Simulation summary

hexagonal TlGaSSe in P6₃mc, no. 186, +1.2% uniaxial strain along [11-20] by PET-OMat-S+D3(BJ) (machine-learned potential) -> E_strain 0.602 meV/atom, longitudinal stress in uniaxial tension (+) or compression (−) 0.648 GPa
monoclinic Li₄CdN₂ in C2/m, no. 12, -2.4% biaxial strain in the (0001) plane by MACE-MPA-0 (machine-learned potential) -> E_strain 6.008 meV/atom, average in-plane stress (tensile positive) -3.787 GPa
rhombohedral Zr₃Ta₄C₇ in R3m, no. 160, -4.5% biaxial strain in the (0001) plane by MACE-MPA-0 (machine-learned potential) -> E_strain 101.7 meV/atom, average in-plane stress (tensile positive) -31.81 GPa
ZrGa2-type TiAl₂, +2.25% biaxial strain in the (100) plane, other dimensions held by EAM (force field) -> E_strain 4.726 meV/atom, average in-plane stress (tensile positive) 1.852 GPa
orthorhombic InGa₅P₆ in Pmm2, no. 25, +1.5% shear strain between [100] and [010] by PET-OMat-S (machine-learned potential) -> E_strain 0.499 meV/atom, shearing stress (τ) 0.472 GPa
orthorhombic Ti₂NbCo₈Al in Fmmm, no. 69, +2% biaxial strain in the (001) plane by PET-OMAD-S (machine-learned potential) -> E_strain 8.726 meV/atom, average in-plane stress (tensile positive) 5.843 GPa
cubic MnCo₇ in Fm-3m, no. 225, +1% biaxial strain in the (001) plane by GGA-PBEsol (remark: doubtful) -> E_strain 1.868 meV/atom
stannite Ag2ZnSiSe4 in I-42m, -1% biaxial strain in the (001) plane by GGA-PBEsol -> E_strain 0.941 meV/atom, average in-plane stress (tensile positive) -0.579 GPa
orthorhombic LaScO₂Se in Cmcm, no. 63, +1.2% uniaxial strain along [100] by MACE-MPA-0 (machine-learned potential) -> E_strain 1.202 meV/atom, longitudinal stress in uniaxial tension (+) or compression (−) 1.762 GPa
cubic U₃ReO₁₂ in Im-3m, no. 229, +2.25% biaxial strain in the (110) plane by PET-OMat-S (machine-learned potential) -> E_strain 10.04 meV/atom, average in-plane stress (tensile positive) 4.008 GPa
triclinic Ag₄In₄Se₅S₃ in P1, no. 1, +2% biaxial strain in the (001) plane by r²SCAN -> E_strain 4.509 meV/atom, average in-plane stress (tensile positive) 1.396 GPa
tungstenite (WS₂) in P6₃/mmc, no. 194, +2.4% shear strain between [1-100] and [0001] by r²SCAN+D3(BJ) -> E_strain 0.539 meV/atom, shearing stress (τ) 0.393 GPa
tetragonal Pb₂FeTaO₆ in P4/mmm, no. 123, -3.6% biaxial strain in the (110) plane, other dimensions held by SevenNet-0 (machine-learned potential) (remark: not the ground state) -> E_strain 38.45 meV/atom, average in-plane stress (tensile positive) -14.60 GPa
orthorhombic ScBiO₄ in Cmmm, no. 65, +1% biaxial strain in the (010) plane by vdW-DF3-opt1 -> E_strain 3.137 meV/atom, average in-plane stress (tensile positive) 4.010 GPa
CrCoPt6 in P4mm, +2% biaxial strain in the (001) plane, other dimensions held by PET-OMat-S (machine-learned potential) -> E_strain 13.95 meV/atom, average in-plane stress (tensile positive) 7.388 GPa
rhombohedral NaLi₃Au₄Br₈ in R-3m, no. 166, -1.2% biaxial strain in the (0001) plane by r²SCAN -> E_strain 0.768 meV/atom, average in-plane stress (tensile positive) -0.333 GPa
rhombohedral In₄Te₂SeS in R3m, no. 160, +2.25% biaxial strain in the (0001) plane, other dimensions held by vdW-DF3-opt1 -> E_strain 6.921 meV/atom, average in-plane stress (tensile positive) 1.613 GPa
monoclinic HfZr₂VN₄ in Cm, no. 8, +0.75% uniaxial strain along [100] by PET-OMat-S (machine-learned potential) -> E_strain 0.584 meV/atom, longitudinal stress in uniaxial tension (+) or compression (−) 2.213 GPa
tetragonal PtPd₃Ni₄ in I4/mmm, no. 139, +3% biaxial strain in the (001) plane, other dimensions held by SevenNet-l3i5 (machine-learned potential) -> E_strain 27.29 meV/atom, average in-plane stress (tensile positive) 10.14 GPa
beta-PbO₂ in P4₂/mnm, no. 136, +1.5% shear strain between [001] and [110] by MS1 -> E_strain 0.421 meV/atom, shearing stress (τ) 0.607 GPa
orthorhombic Ta₃Co₅ in Cmmm, no. 65, -3.6% uniaxial strain along [010], other dimensions held by EAM (force field) (remark: doubtful: it relaxed to a cell whose proportions differ from the given one's by over 8%) -> E_strain 13.32 meV/atom, longitudinal stress in uniaxial tension (+) or compression (−) -9.610 GPa
orthorhombic WMoRu₅Ag in Amm2, no. 38, +0.8% biaxial strain in the (001) plane by GGA-PBEsol -> E_strain 2.919 meV/atom, average in-plane stress (tensile positive) 4.338 GPa
CdSn5Te6 in C2/m, +2% biaxial strain in the (001) plane by MACE-MPA-0 (machine-learned potential) -> E_strain 4.157 meV/atom, average in-plane stress (tensile positive) 1.028 GPa
trigonal W₂MoSiC₄ in P3m1, no. 156, -2% biaxial strain in the (0001) plane by PET-OMat-S (machine-learned potential) -> E_strain 9.338 meV/atom, average in-plane stress (tensile positive) -6.328 GPa